{"formula": "Hg2Cs2Br2I3Cl", "sg": "Pm, No. 6", "xc": "HSE", "remark": "doubtful: it relaxed to a cell whose proportions differ from the given one's by over 8%", "formation enthalpy [eV atom⁻¹]": -1.1}
{"formula": "Cu3Co5", "sg": "Fmm2, No. 42", "xc": "GGA-PBEsol", "cell parameter a [Å]": 4.931, "b-axis lattice constant [Å]": 8.135, "unit-cell edge length c [Å]": 8.583}
{"formula": "Ga2AlAs3", "sg": "Cc", "case": "neutral Al interstitial, 48-atom cell, from the pure elements", "xc": "r²SCAN", "defect formation enthalpy ΔHf [eV]": 3.4}
{"formula": "Ag2CrO2", "sg": "P-3m1", "xc": "HSE12s", "net spin moment [Bohr magnetons per atom]": 0.6}